First-principles data

CrIr5P (#123) by r²SCAN → magnitude of m_s(Cr) with SOC 2.09 μB, spin contribution to the total magnetic moment with SOC 1.40 μB per formula unit
Nb2Co2Au (#127) by r²SCAN → magnitude of m_s(Co) with SOC 1.10 μB
MgNiCm2O6 (R-3) by r²SCAN+U → absolute local spin moment on curium including SOC 6.21 μB
Rb3Ag2PuCl9 (C2/m) by r²SCAN+U → magnitude of m_s(Pu) with SOC 4.01 μB, spin contribution to the total magnetic moment with SOC 3.87 μB per formula unit
PbCoOsO6 (#149) by r²SCAN+U → magnitude of m_s(Os) with SOC 0.41 μB
NaBiCu2O4 (#129) by r²SCAN → magnitude of m_s(Cu) with SOC 0.54 μB
Li3CrU3S8 (R-3m) by r²SCAN → magnitude of m_s(Cr) with SOC 2.98 μB, magnitude of m_s(U) with SOC 2.15 μB, spin contribution to the total magnetic moment with SOC 10.65 μB per formula unit
LiBiMnCl6 (#163) by r²SCAN+U+rVV10 → magnitude of m_s(Mn) with SOC 4.49 μB
Fe2Ru3Ir7 (#69) by r²SCAN → magnitude of m_s(Fe) with SOC 3.15 μB
Hf6VBi2 (P-62m) by r²SCAN → magnitude of m_s(V) with SOC 0.69 μB
NaLi2NpBr6 (#146) by r²SCAN+rVV10 → magnitude of m_s(Np) with SOC 3.63 μB
K2MnPo2 (Ibam) by r²SCAN+rVV10 → magnitude of m_s(Mn) with SOC 4.34 μB
Pd9Pt2Bi (#123) by r²SCAN → magnitude of m_s(Pt) with SOC 0.14 μB, spin contribution to the total magnetic moment with SOC 0.96 μB per formula unit
LiTlOsCl6 (P-31c) by r²SCAN+rVV10 → magnitude of m_s(Os) with SOC 1.07 μB
Cs3Ac2PaTe6 (#12) by r²SCAN+rVV10 → magnitude of m_s(Pa) with SOC 1.37 μB
CoIn2Te4 (#121) by r²SCAN+rVV10 → magnitude of m_s(Co) with SOC 2.30 μB
Li2MgNpS4 (#10) by r²SCAN → magnitude of m_s(Np) with SOC 2.76 μB
Fe4CoPtSi2 (#115) by r²SCAN → magnitude of m_s(Co) with SOC 1.41 μB, magnitude of m_s(Pt) with SOC 0.22 μB, spin contribution to the total magnetic moment with SOC 11.00 μB per formula unit
Lu6IrO12 (#148) by r²SCAN → magnitude of m_s(Ir) with SOC 1.12 μB
Cs2PaIBr5 (#107) by r²SCAN+rVV10 → magnitude of m_s(Pa) with SOC 0.89 μB
Hf4Co2Al5 (#10) by r²SCAN → magnitude of m_s(Co) with SOC 0.83 μB
TlMnNpSe3 (P21/m) by r²SCAN+rVV10 → magnitude of m_s(Mn) with SOC 4.08 μB, magnitude of m_s(Np) with SOC 3.52 μB
WMnPt14 (#123) by r²SCAN → magnitude of m_s(Mn) with SOC 4.07 μB
NiIr2Zn5 (I4/mmm) by r²SCAN → magnitude of m_s(Ni) with SOC 0.18 μB, spin contribution to the total magnetic moment with SOC 0.17 μB per formula unit
Ni2Pd3Pt3 (#47) by r²SCAN → magnitude of m_s(Ni) with SOC 1.04 μB, magnitude of m_s(Pd) with SOC 0.23 μB, magnitude of m_s(Pt) with SOC 0.28 μB, spin contribution to the total magnetic moment with SOC 3.40 μB per formula unit
RbAgNpCl6 (P-31c) by r²SCAN+rVV10 → magnitude of m_s(Np) with SOC 2.72 μB, spin contribution to the total magnetic moment with SOC 2.87 μB per formula unit
CeAcSbO2 (#107) by r²SCAN → magnitude of m_s(Ce) with SOC 0.62 μB
Na4PaU3S8 (R-3m) by r²SCAN → magnitude of m_s(Pa) with SOC 1.06 μB, magnitude of m_s(U) with SOC 2.37 μB
samsonite (Ag4MnSb2S6) by r²SCAN → magnitude of m_s(Mn) with SOC 4.36 μB
Cr3SeI4Cl3 (#156) by r²SCAN+U+rVV10 → magnitude of m_s(Cr) with SOC 2.95 μB, magnitude of m_s(Se) with SOC 0.23 μB, spin contribution to the total magnetic moment with SOC 9.03 μB per formula unit
CoFeTa4O12 (#65) by r²SCAN+U → magnitude of m_s(Co) with SOC 2.63 μB, magnitude of m_s(Fe) with SOC 3.48 μB
Hf4Co2In4Sn (#10) by r²SCAN → magnitude of m_s(Co) with SOC 1.03 μB